{"compound": "vanadium disilicide", "space_group": "P6222", "system": "brittle cleavage parallel to the (0001) crystallographic plane, C40, V–Si/V–Si cleavage, interplanar distance 2.11 Å at the cut", "method": "r²SCAN+rVV10 on r²SCAN geometries", "remark": "not checked against measurements; r2SCAN probably overstates the clean faces' magnetism", "relaxed work of separation W_sep in the 1×1 surface cell (both surfaces combined) [J/m^2]": 4.68, "rigid decohesion energy (sum over both surfaces, no relaxation) [J/m^2]": 4.79, "σ_max of the rigid traction–separation curve (estimated at the r²SCAN peak position) [GPa]": 40.0}
{"compound": "Cu", "space_group": "Fm-3m", "system": "cleavage through a sheet of interstitial H in the (100) plane, 3.92 H per nm² or 1 per 4 primitive cells of the plane, neutral cell, cut between atomic planes 1.79 Å apart", "method": "r²SCAN+rVV10 on r²SCAN geometries", "remark": "not checked against measurements", "relaxed cleavage energy (sum over both faces) [J/m^2]": 3.64}
{"compound": "Ga2O3", "space_group": "C2/m", "system": "cleavage on the (101) plane, β-gallia-type structure, axes b < c < a, β = 104°, a corrugated cut whose sides interlock by 1.27 Å, with Ga outermost on both sides", "method": "HSE06 on r²SCAN geometries", "remark": "not checked against measurements; may depend on the slab's thickness; the clean faces are a reconstruction, which may need heat to form", "relaxed work of separation W_sep in the 1×1 surface cell (both surfaces combined) [J/m^2]": 2.75}
{"compound": "Cd", "space_group": "P63/mmc", "system": "cleavage on the (0001) plane, cut between atomic planes 2.90 Å apart", "method": "r²SCAN+rVV10 on r²SCAN geometries", "remark": "not checked against measurements", "relaxed work of separation W_sep in the 1×1 surface cell (both surfaces combined) [J/m^2]": 0.929, "rigid decohesion energy (sum over both surfaces, no relaxation) [J/m^2]": 0.935, "σ_max of the rigid traction–separation curve (estimated at the r²SCAN peak position) [GPa]": 4.30}